DFT results

Compound, Case, Method, Remark, Thermochemical threshold Eth(0 K) [eV]
gas-phase ion-pair formation e⁻ + SnMe3(SMe) → SnMe3⁺ + SMe⁻ + e⁻, -, B2GP-PLYP-D3(BJ)//ωB97X-D3(BJ), not checked against measurements, 7.66
the gas-phase dissociative electron attachment e⁻ + SiMe3(tBu) → SiMe3 + tBu⁻, -, PBE0-D3(BJ)//ωB97X-D3(BJ), not checked against measurements, 3.52
electron-induced dipolar dissociation of gaseous Pb(OH)4 into Pb(OH)3⁺ and OH⁻, -, r2SCAN-D4//ωB97X-D3(BJ), not checked against measurements, 9.46
gas-phase dissociative electron attachment e⁻ + BCl2(dmae) → BCl2⁻ + dmae, dmae: 2-dimethylaminoethoxo, r2SCAN-D4//ωB97X-D3(BJ), not checked against measurements, 4.66
gas-phase dissociative electron attachment e⁻ + Mo(NtBu)2(NMe2)2 → Mo(NtBu)2(NMe2) + NMe2⁻, -, B2GP-PLYP-D3(BJ)//ωB97X-D3(BJ), not checked against measurements, 2.99
gas-phase EI fragmentation Sc(NH2) + e⁻ → [NH2]⁺ + Sc + 2e⁻, -, B2GP-PLYP-D3(BJ)//ωB97X-D3(BJ), not checked against measurements; spin-contaminated, 14.65
gas-phase dissociative ionization e⁻ + MoCp2Cl2 → MoCpCl2 + Cp⁺ + 2 e⁻, -, ωB97M-V//ωB97X-D3(BJ), not checked against measurements, 10.86
the gas-phase ion-pair formation e⁻ + SiEt3 → SiEt2⁻ + C2H5⁺ + e⁻, -, r2SCAN-D4//ωB97X-D3(BJ), not checked against measurements, 10.09
gas-phase dissociative electron attachment e⁻ + HfCp2H → HfCpH + Cp⁻, -, ωB97M-V//ωB97X-D3(BJ), not checked against measurements; a ground state's spin is unsure; spin-contaminated; a structure keeps a stray imaginary mode, 3.08
electron-induced dipolar dissociation of gaseous Ga(OH)3 into Ga(OH)2⁺ and OH⁻, -, r2SCAN-D4//ωB97X-D3(BJ), not checked against measurements, 10.44
the gas-phase dissociative electron attachment e⁻ + BCl2(O2CH) → BCl(O2CH) + Cl⁻, -, r2SCAN-D4//ωB97X-D3(BJ), not checked against measurements, 0.71
gas-phase dissociative ionization e⁻ + HfF2(NMe2) → HfF2 + NMe2⁺ + 2 e⁻, -, PBE0-D3(BJ)//ωB97X-D3(BJ), "not checked against measurements; the spin-orbit correction may lower a closed shell slightly too much; a ground state's spin is unsure; the ion is taken intact, though it has a lower isomer", 12.71